First-principles data

Crystal, System, Method, Remark, Lower limit of the common logarithm of the Ru(0001)-to-SiOCH uptake-rate ratio at 150 °C, "Orders of magnitude by which uptake on Ru(0001) is faster than on SiOCH at 150 °C, upper limit"
"bare Ru(0001) versus methylated amorphous SiO₂ (a model of SiOCH), with 2.8 Si-CH₃ and 1.4 OH per nm²", "initial uptake of bis(ethylcyclopentadienyl)ruthenium after the inhibitor 1,2,4-triazole (100 Pa; a layer with a one-molecule gap in each cell wherever it stays), at 10 Pa precursor", transition-state theory on rev-vdW-DF2//r2SCAN+rVV10 (no better than guessing on published processes), "this method missed its lab check on sticking probabilities; first steps on ideal surfaces, not a film's selectivity; one patch of a glass that a learned potential made; the limits are for a further step that takes 1 s or no time; the slab may have a lower form; this approach missed its lab check on selectivity; uptake on Ru(0001) may be too high; uptake on SiOCH may be too high", 18.9, 21.9